Calculated properties

Y on Zr's site next to interstitial H in monoclinic ZrO2 [P21/c] (charge -1, spin 1/2, about C1 symmetry, nucleus: Zr with 7 O at 2.03 to 2.29 Å, 3.32 Å from the atom with the most spin) was studied in HSE06 (remark: this charge is never the stable one), where its net spin on the atom (in its Voronoi cell) equals 0.045 electrons, its net s spin on the atom (in its PAW sphere) equals 0.003 electrons and its net d spin on the atom (in its PAW sphere) equals 0.030 electrons.

Within HSE06, a defect pair of a Ti-on-Hf substitution and a La-on-Zr substitution (TiHf–LaZr) in ordered Hf0.5Zr0.5O2 [Pc] (polar orthorhombic phase, Hf and Zr in alternate (001) planes, charge 0, spin 1/2, about C1 symmetry, nucleus: Hf with 7 O at 2.01 to 2.32 Å, 2.14 Å from the atom with the most spin) (remark: a lower, rearranged state exists) is found to have a net spin on the atom (in its Voronoi cell) of -0.001 electrons, a net p spin on the atom (in its PAW sphere) of 0.001 electrons and a net d spin on the atom (in its PAW sphere) of -0.002 electrons.

Within DD-PBE0 on HSE06 geometries, a vanadium-on-La substitution in A-type lanthanum(III) oxide (charge 0, spin 1, about C3v symmetry, nucleus: La with 7 O at 2.36 to 2.75 Å, 3.93 Å from the atom with the most spin, mean of 6 alike) is found to have a net spin on the atom (in its Voronoi cell) of 0.001 electrons.

Within PBEsol on HSE06 geometries, substitutional Mg (MgGe) in germanium (at the measured lattice, charge -1, spin 1/2, about Cs symmetry, nucleus: Ge with 3 Ge at 2.42 Å and 1 Mg at 2.57 Å, with the most spin) (remark: not fully relaxed; probably depends on the cell's size; sensitive to the k-mesh) is found to have a net spin on the atom (in its Voronoi cell) of 0.121 electrons.

N on O's site next to Si on Y's site in cubic Y2O3 [Ia-3] (charge -1, spin 1/2, on the Y site with 6 O at a mean 2.28 Å, about C1 symmetry, nucleus: Y with 6 O at 2.22 to 2.78 Å, 3.89 Å from the atom with the most spin) was studied in PBEsol on HSE06 geometries (remark: this charge is never the stable one), where its net spin on the atom (in its Voronoi cell) equals 0.194 electrons.

A defect pair of a Hf-on-Si substitution and a Ge-on-Si substitution (HfSi–GeSi) in beta-trisilicon tetranitride (charge -1, spin 1/2, about C1 symmetry, nucleus: Hf with 5 N at 2.00 to 2.66 Å, part of the defect and with the most spin) was studied in HSE06 (remark: this charge is never the stable one), where its net spin on the atom (in its Voronoi cell) equals 0.377 electrons, its net s spin on the atom (in its PAW sphere) equals 0.003 electrons, its net p spin on the atom (in its PAW sphere) equals 0.008 electrons and its net d spin on the atom (in its PAW sphere) equals 0.291 electrons.

Within r²SCAN on HSE06 geometries, the Co interstitial (Co_i) in α-aluminium oxide [R-3c] (charge +1, spin 1, about S6 symmetry, nucleus: Co with 6 O at 2.05 Å and 2 Al at 2.18 Å, part of the defect and with the most spin) is found to have a net spin on the atom (in its Voronoi cell) of 1.806 electrons.

Within HSE06, a defect pair of a Zn-on-Sn substitution and a N-on-O substitution (ZnSn–NO) in tetragonal rutile tin(IV) oxide (charge -2, spin 1/2, about C2v symmetry, nucleus: Zn with 1 N at 2.06 Å and 5 O at 2.06 to 2.14 Å, part of the defect, 2.06 Å from the atom with the most spin) is found to have a net spin on the atom (in its Voronoi cell) of 0.001 electrons, a net s spin on the atom (in its PAW sphere) of -0.005 electrons, a net p spin on the atom (in its PAW sphere) of -0.004 electrons and a net d spin on the atom (in its PAW sphere) of 0.006 electrons.

Within HSE06, a defect pair of an O monovacancy and a Zr-on-Hf substitution (VO–ZrHf) in hafnium dioxide [Pca2_1] (charge -1, spin 1/2, on the O site with 4 Hf at a mean 2.18 Å, about C1 symmetry, nucleus: Hf with 7 O at 2.04 to 2.22 Å, 3.93 Å from the atom with the most spin) (remark: the electron may be partly the host's own) is found to have a net spin on the atom (in its Voronoi cell) of 0.005 electrons and a net d spin on the atom (in its PAW sphere) of 0.004 electrons.

A defect pair of a Hf monovacancy and a F-on-O substitution (VHf–FO) in zircon-type hafnium(IV) silicate (charge 0, spin 1/2, about C1 symmetry, nucleus: Hf with 8 O at 1.97 to 2.39 Å, 2.39 Å from the atom with the most spin) was studied in DD-PBE0 on HSE06 geometries (remark: this charge is never the stable one), where its net spin on the atom (in its Voronoi cell) equals -0.007 electrons.

Within r²SCAN on HSE06 geometries, a Pd-on-Si substitution (PdSi) in 4H-carborundum [P6_3mc] (4H polytype, charge -1, spin 3/2, on the hexagonal site of Si, about C3v symmetry, nucleus: C with 4 Si at 1.87 to 1.90 Å, 4.79 Å from the atom with the most spin, mean of 3 alike) is found to have a net spin on the atom (in its Voronoi cell) of 0.019 electrons.

A defect pair of an O monovacancy and a Mg-on-Ti substitution (VO–MgTi) in antiferrodistortive strontium titanium oxide (charge +1, spin 1/2, on the O site with 4 Sr and 2 Ti at a mean 2.49 Å, about C1 symmetry, nucleus: Sr with 12 O at 2.63 to 2.93 Å, 2.89 Å from the atom with the most spin) was studied in HSE06 (remark: this charge is never the stable one; some of the distortion may be the host's own), where its net spin on the atom (in its Voronoi cell) equals -0.004 electrons, its net s spin on the atom (in its PAW sphere) equals -0.002 electrons and its net d spin on the atom (in its PAW sphere) equals -0.002 electrons.

Si on P's site in zinc-blende InP [F-43m] (charge 0, spin 1/2, about Cs symmetry, nucleus: P with 4 In at 2.56 to 2.59 Å, 4.14 Å from the atom with the most spin, mean of 2 alike) was studied in HSE06 (remark: sensitive to the k-mesh), where its net spin on the atom (in its Voronoi cell) equals 0.058 electrons, its net s spin on the atom (in its PAW sphere) equals 0.002 electrons and its net p spin on the atom (in its PAW sphere) equals 0.034 electrons.

Within HSE06, Cr on Si's site in zinc-blende SiGe [F-43m] (an ordered alloy, charge 0, spin 1, about Td symmetry, nucleus: Si with 4 Ge at 2.40 Å, 6.79 Å from the atom with the most spin, mean of 12 alike) (remark: may be spin-contaminated) is found to have a net spin on the atom (in its Voronoi cell) of 0.001 electrons.

Within r²SCAN on HSE06 geometries, a defect pair of a Ga antisite on the As site and a B-on-Ga substitution (GaAs–BGa) in gallium monoarsenide (charge +1, spin 1/2, about Cs symmetry, nucleus: Ga with 4 As at 2.45 to 2.47 Å, 6.24 Å from the atom with the most spin, mean of 2 alike) (remark: probably depends on the cell's size) is found to have a net spin on the atom (in its Voronoi cell) of 0.018 electrons.

Within HSE06, a defect pair of the Ni interstitial and substitutional Zn (Ni_i–Zn_Si) in elemental silicon (charge -1, spin 1/2, about Cs symmetry, nucleus: Si with 4 Si at 2.33 to 2.45 Å and 1 Ni at 2.34 Å, 2.34 Å from the atom with the most spin, mean of 2 alike) is found to have a net spin on the atom (in its Voronoi cell) of -0.008 electrons, a net s spin on the atom (in its PAW sphere) of -0.003 electrons, a net p spin on the atom (in its PAW sphere) of -0.009 electrons and a net d spin on the atom (in its PAW sphere) of 0.004 electrons.